Calculated properties

compound, symmetry, system, theory, remark, result
SnGeSi2O8, Cmmm, -, rigid-ion Morse (force field), -, volume per atom 9.5 Å³/atom
cubic MoCd6, Fm-3m, -, MACE-MPA-0 (machine-learned potential), without LO-TO splitting, ω_max(Γ) 172 cm⁻¹
Ti2Te3, P-31c, +0.8% uniaxial strain along [0001], r2SCAN, -, calculated band gap 0.00 eV
orthorhombic CaMgAsI, Pmm2, ε_biax = +1% in the (001) plane, PBEsol, -, elastic strain energy 0.598 meV per atom; mean in-plane stress σ_∥ (positive = tensile) 0.273 GPa
hexagonal AlB5N6, P-6m2, pressurized to 0.5 GPa, PBE+D3(BJ), -, volume per atom 9.7 Å³/atom
tetragonal CoAgAl2, P4/mmm, -, PET-OMat-S (machine-learned potential), -, B_0 116 GPa
Pb2SSe, -, "ultrathin sheet, +1.5% in-plane biaxial strain", PBEsol, -, elastic strain energy 4.332 meV per atom; mean in-plane stress (σ_xx + σ_yy)/2 (negative in compression) 0.982 N/m
CuBi, R-3m, -, PBEsol, -, N(E) within ~0.2 eV of E_F 0.455 states/eV per atom; average band velocity magnitude at E_F 12.02 10⁵ m/s